RuNbSr2O6 (I4/m, tetragonal) by PBE → formation energy per atom -2.42 eV atom⁻¹
Sn2Au3Ag3 (Pm, monoclinic) by PET-OMat-S (machine-learned potential) → formation energy per atom -0.08 eV atom⁻¹
IrCoNiAl (F-43m) by PBE → formation energy per atom -0.32 eV atom⁻¹
Ca2SrF6 (P-3m1, trigonal) by PBE → formation energy per atom -4.11 eV atom⁻¹
CuY2S4 (I4/mmm, tetragonal) by MACE-MPA-0 (machine-learned potential) → formation energy per atom -1.29 eV atom⁻¹
Pt3FeB4 (Cm, monoclinic) by r2SCAN (remark: doubtful: it includes the strain energy of another functional's geometry) → formation energy per atom 0.06 eV atom⁻¹
Sn2Cd2AsP3 (Cm, monoclinic) by PET-OMAD-S (machine-learned potential) → formation energy per atom -0.06 eV atom⁻¹
Ti2Hf2C3N (R-3m, rhombohedral) by PBEsol → formation energy per atom -1.23 eV atom⁻¹
GaScCu2O4 (P-3m1, trigonal) by SevenNet-l3i5 (machine-learned potential) → formation energy per atom -1.83 eV atom⁻¹
Pt2SSe (P-6m2, hexagonal) by r²SCAN+rVV10 → formation energy per atom -0.02 eV atom⁻¹
ZrHfC2 (P4/mmm, tetragonal) by PBE → formation energy per atom -0.95 eV atom⁻¹
Ga2Ge4O11 (P-1, triclinic) by rev-vdW-DF2 → formation energy per atom -1.77 eV atom⁻¹
GaHfN2F (P-6m2) by PET-MAD-S 1.6 (machine-learned potential) → formation energy per atom -1.39 eV atom⁻¹
BiSb3SeTe5 (R3m, rhombohedral) by PBE+D4 (remark: doubtful: it includes the strain energy of another functional's geometry) → formation energy per atom -0.18 eV atom⁻¹
NbTaTiC3 (Pm, monoclinic) by r2SCAN → formation energy per atom -0.87 eV atom⁻¹
AlHfC2 (P4/mmm, tetragonal) by PBE → formation energy per atom -0.10 eV atom⁻¹